Compound & Space group & System & Functional & Calculated smallest direct gap [eV] \\
\hline
KAlSiO$_{4}$ & No. 82 & biaxially strained by +3.6% in the (110) plane, cell otherwise fixed & HISS & 6.890 \\
BaRaCaSeO$_{6}$ & No. 216 & lattice fixed to that of BaRaCaTeO$_{6}$ & DD-RSH-CAM & 5.188 \\